DFT results

formula	method	remark	E$_{th}$ (thermochemical, 0 K) [eV]
the gas-phase dissociative ionization e⁻ + BCl2 → BCl + Cl⁺ + 2 e⁻	ωB97M-V//ωB97X-D3(BJ)	not checked against measurements	16.37
gas-phase dissociative ionization e⁻ + GeH2(iPr) → GeH(iPr)⁺ + H + 2 e⁻	B2GP-PLYP-D3(BJ)//ωB97X-D3(BJ)	not checked against measurements	10.25
gas-phase dissociative electron attachment e⁻ + MoCp(NO) → MoCp⁻ + NO	ωB97M-V//ωB97X-D3(BJ)	not checked against measurements; a ground state's spin is unsure; spin-contaminated	2.18
gas-phase dipolar dissociation e⁻ + P(SiH$_{3}$)$_{3}$ → P(SiH$_{3}$)$_{2}$⁻ + SiH$_{3}$⁺ + e⁻	CCSD(T)//ωB97X-D3(BJ)	not checked against measurements	8.86